First-principles data

We ran DFT (PBE) on P_C in CSSiZn [R3m] (site fraction 1/7) and found that its substitution energy is -1.7 eV. We ran PET-OMat-S+D3(BJ) (machine-learned potential) on As_Se (site 1 of 3) in Mo2SSe3 [Pmn2_1] (site fraction 1/12) and found that its substitution energy is 1.1 eV. We ran PBE+D3(BJ) on As_Se in CuS3Sc2Se [P-6m2] (site fraction 1/4) and found that its substitution energy is 1.8 eV. When In_Zn (site 2 of 2) in HgZnSe2 (mercury zinc selenide) [P3m1] (site fraction 1/8) is calculated with DFT (PBE), the substitution energy is 0.6 eV.